## tetragonal TaWMoRh (P4mm)
PET-OMat-S (machine-learned potential) results
cell volume per atom: 16.1 A^3/atom

## hexagonal Ti4ZnInN2 (P-6m2), -2% uniaxial strain along [1-100]
r²SCAN results
DOS within ~0.2 eV of E_F: 0.459 states/eV per atom
strain energy per atom: 4.355 meV per atom
longitudinal stress in uniaxial tension (+) or compression (−): -5.388 GPa

## hexagonal CuAgAl2O4 (P-6m2), 1 + 1 superlattice
PBEsol results
cell volume per atom: 10.4 A^3/atom

## orthorhombic Ba2MnO3 (Immm)
LDA results
DOS within ~0.2 eV of E_F: 0.210 states/eV per atom
spin polarization P close to the Fermi level: -28.27 %
largest on-site spin moment: 3.121 μ_B